First-principles data

r²SCAN+rVV10 run on OsBr3Cl (space group Cc) finished: main component Vzz of the EFG tensor at Cl = 17.1 ×10²¹ V/m², asymmetry parameter η of the Cl EFG tensor = 0.21, magnitude of the Cl quadrupole coupling constant = 33.8 MHz, max. NQR freq. (Cl) = 17.0 MHz
r2SCAN run on YRuPd2B (space group P4/mmm) finished: ρ × λ (worst axis) = 53.2 ×10⁻¹⁶ Ω m²
r²SCAN+rVV10 run on Ba8Se3S4 (space group C2/m) finished: interstitial electron count per f.u. = 0.43
r2SCAN run on EuYSi2O7 (space group C2) finished: hole effective mass along [010] = 3.4 mₑ, hole effective mass mh* at 15° to the [101] axis = 5.6 mₑ, hole effective mass mh* at 7° to the [10−1] axis = 27 mₑ
r2SCAN run on SrRhIrSn2 (space group P4/nmm) finished: C11 = 143 GPa, C12 = 82.4 GPa, C13 = 95.6 GPa, C33 = 148 GPa, C44 = 33.1 GPa, C66 = 35.6 GPa
r2SCAN run on Sc6PTe3S2 (space group C2/m) finished: Sc-3d N(EF) per eV per Sc atom = 0.71, P-3p N(EF) per eV per P atom = 0.037, Te-5s N(EF) per eV per Te atom = 0.005, Te-5p N(EF) per eV per Te atom = 0.069, S-3p N(EF) per eV per S atom = 0.030
r2SCAN run on Pd3Pt4In (space group C2/m) finished: ε2 at 3 eV excluding the intraband (Drude) term = 10, ε2 at 5 eV excluding the intraband (Drude) term = 4.9
r²SCAN+rVV10 run on BaSr2SnCl8 (space group Pmmm) finished: formation energy from the elements = -2.50 eV per atom